Simulation summary

We ran rVV10 on HgTeSe₂ (C2/m) (remark: without LO-TO splitting) and found that its highest phonon wavenumber at q = 0 (without LO–TO splitting) is 197 cm⁻¹.

When Sc₄Ni₂GaGe₄ (C2/m) is calculated with DFT-r2SCAN (remark: without LO-TO splitting), the highest phonon wavenumber at q = 0 (without LO–TO splitting) is 279 cm⁻¹.

When Mo₅Al₃ (I4/mcm) is calculated with PET-MAD-S 1.6 (machine-learned potential) (remark: without LO-TO splitting), the highest phonon wavenumber at q = 0 (without LO–TO splitting) is 568 cm⁻¹.

When TaMoSi (P6̄2m) is calculated with DFT-PBEsol (remark: without LO-TO splitting), the highest phonon wavenumber at q = 0 (without LO–TO splitting) is 468 cm⁻¹.

We ran EAM (force field) on PtPd₄Ni₄ (I4/mmm) (remark: without LO-TO splitting) and found that its highest phonon wavenumber at q = 0 (without LO–TO splitting) is 223 cm⁻¹.

When Ti₂AgCu₃ (P3m1) is calculated with MACE-MPA-0 (machine-learned potential) (remark: without LO-TO splitting), the highest phonon wavenumber at q = 0 (without LO–TO splitting) is 211 cm⁻¹.

We ran rev-vdW-DF2 on ordered GeSe₀.₅Te₀.₅ (Pmc2₁) (remark: without LO-TO splitting) and found that its highest phonon wavenumber at q = 0 (without LO–TO splitting) is 201 cm⁻¹.

We ran EAM (force field) on TaPt (Pmma) (remark: without LO-TO splitting) and found that its highest phonon wavenumber at q = 0 (without LO–TO splitting) is 160 cm⁻¹.

We ran DFT-PBEsol on Hf₃RhAu₂Al₃ (P6̄2m) (remark: without LO-TO splitting) and found that its highest phonon wavenumber at q = 0 (without LO–TO splitting) is 367 cm⁻¹.

When ordered K₀.₅Na₀.₅GeAs (P3m1) is calculated with DFT-PBEsol (remark: without LO-TO splitting), the highest phonon wavenumber at q = 0 (without LO–TO splitting) is 267 cm⁻¹.

We ran DFT-PBEsol on Sr2LaAg6 (P6/mmm) (remark: without LO-TO splitting) and found that its highest phonon wavenumber at q = 0 (without LO–TO splitting) is 163 cm⁻¹.

We ran PET-MAD-S 1.6 (machine-learned potential) on Mg₂Zr₂Ti (I4/mmm) (remark: without LO-TO splitting) and found that its highest phonon wavenumber at q = 0 (without LO–TO splitting) is 238 cm⁻¹.